Simulation summary

the reaction (CH3)2NNH2* → N(CH3)2* + NH2* on Ru(0001) precovered with 11.8 F per nm², 1.02 nm² cell by harmonic transition-state theory on rev-vdW-DF2 (remark: this method missed its lab check on clean surfaces' barriers; the barrier may be too high, as the path starts above the reactants' lowest state; may be too fast, as any rise to the separated fragments isn't counted) → 200 °C forward rate constant, log10(k/s⁻¹) -5.3, 300 °C forward rate constant, log10(k/s⁻¹) -2.2, 400 °C forward rate constant, log10(k/s⁻¹) -0.1
the reaction CC(O)CO* → CCO* + CO* on Ir(100) by harmonic transition-state theory on RPBE//rev-vdW-DF2 → 200 °C forward rate constant, log10(k/s⁻¹) 12.0, 300 °C forward rate constant, log10(k/s⁻¹) 12.3, 400 °C forward rate constant, log10(k/s⁻¹) 12.4, log10 of the site-normalized backward rate constant in s⁻¹ at unit coverages, 300 °C -3.2
the reaction CH3N(CH3)CH2CH2N(CH2)CH2* → CH3N(CH3)CH2CH2NCH2* + CH2* on Co/Si-terminated CoSi2(110) by harmonic transition-state theory on rev-vdW-DF2 (remark: this method missed its lab check on barriers) → 200 °C forward rate constant, log10(k/s⁻¹) 7.7, 300 °C forward rate constant, log10(k/s⁻¹) 8.7, 400 °C forward rate constant, log10(k/s⁻¹) 9.5, log10 of the site-normalized backward rate constant in s⁻¹ at unit coverages, 300 °C -1.2
the reaction Rh(hfac)(CO)2* → Rh(CO)2* + hfac* on Rh(211) precovered with 1.1 hfac per nm², 1.78 nm² cell, hfac: hexafluoroacetylacetonate by harmonic transition-state theory on rev-vdW-DF2 (remark: this method missed its lab check on clean surfaces' barriers; DFT didn't follow the whole path; may be too fast, as any rise to the separated fragments isn't counted) → 200 °C forward rate constant, log10(k/s⁻¹) -3.2, 300 °C forward rate constant, log10(k/s⁻¹) -0.2, 400 °C forward rate constant, log10(k/s⁻¹) 1.8, base-10 logarithm of the reaction probability per incident gas molecule at 300 °C, if not blocked by the layer 0.0
MoO2Cl2* dissociation to MoOCl2* + O* on CO/Mo(321) with 7.2 CO species/nm², in-plane cell area 1.11 nm² by harmonic transition-state theory on optB88-vdW//rev-vdW-DF2 (remark: the same calculation in rev-vdW-DF2 missed its lab check on clean surfaces' barriers; the layer rearranges into a higher form than its reference, and a lower one may exist; it may split as it lands; may be too fast, as any rise to the separated fragments isn't counted) → 200 °C forward rate constant, log10(k/s⁻¹) 8.0, 300 °C forward rate constant, log10(k/s⁻¹) 8.9, 400 °C forward rate constant, log10(k/s⁻¹) 9.6
the reaction AlH2I* → AlH2* + I* on Al-terminated NiAl(100) by harmonic transition-state theory on RPBE//rev-vdW-DF2 → 200 °C forward rate constant, log10(k/s⁻¹) 11.5, 300 °C forward rate constant, log10(k/s⁻¹) 11.6, 400 °C forward rate constant, log10(k/s⁻¹) 11.7, log10 of the site-normalized backward rate constant in s⁻¹ at unit coverages, 300 °C 7.1, log10 of the reaction probability per incident gas molecule at 300 °C 0.0
the reaction Ni(Me-amd)* → Ni* + Me-amd* on Al-terminated Ni2Al3(10-11), Me-amd: N,N'-dimethylacetamidinate by harmonic transition-state theory on rev-vdW-DF2 (remark: this method missed its lab check on barriers) → 200 °C forward rate constant, log10(k/s⁻¹) 6.4, 300 °C forward rate constant, log10(k/s⁻¹) 7.4, 400 °C forward rate constant, log10(k/s⁻¹) 8.2, log10 of the site-normalized backward rate constant in s⁻¹ at unit coverages, 300 °C 5.2
reaction HfCp2* + H* → Hf(Cp)* + CpH* on Hf/N-terminated HfN(100) by harmonic transition-state theory on r2SCAN+rVV10//rev-vdW-DF2 (remark: the same calculation in rev-vdW-DF2 missed its lab check on barriers; only an estimate, as no saddle converged) → log10 of the forward rate coefficient in s⁻¹ per surface site at 200 °C, for unit coverages of the reactants -17.7, log10 of the forward rate coefficient in s⁻¹ per surface site at 300 °C, for unit coverages of the reactants -12.2, log10 of the forward rate coefficient in s⁻¹ per surface site at 400 °C, for unit coverages of the reactants -8.4, log10 of the site-normalized backward rate constant in s⁻¹ at unit coverages, 300 °C -4.6